First-principles data

Q: What does r2SCAN on HSE06 geometries give for interstitial H next to interstitial H in MgO (Fm-3m) (charge +1, spin 1/2, about D2h symmetry, nucleus: Mg with 6 O at 2.06 to 2.14 Å and 1 H at 2.31 Å, 2.14 Å from the atom with the most spin, mean of 4 alike) (remark: this charge is never the stable one; the isotropic part lacks core polarization)?
A: The isotropic ²⁵Mg hyperfine coupling a is 0.96 MHz and the axial ²⁵Mg hyperfine coupling b (A∥ = a + 2b) is -0.13 MHz.